When GaSiSe in R3̄m is calculated with r²SCAN + SOC, the r²SCAN energy gap with spin-orbit interaction is 1.17 eV.